Computed values

r2SCAN on HSE06 geometries gives W on Ti's site in rutile TiO2 (P42/mnm) (charge +1, spin 1/2, about D2h symmetry, nucleus: Ti with 6 O at 1.93 to 1.99 Å, 2.98 Å from the atom with the most spin, mean of 2 alike) (remark: hardly checked against measurements for such a metal; in a test radical the isotropic part was over 25% off the all-electron value) an isotropic ⁴⁷Ti hyperfine coupling a of -7.54 MHz and an axial ⁴⁷Ti hyperfine coupling b (A∥ = a + 2b) of -0.69 MHz.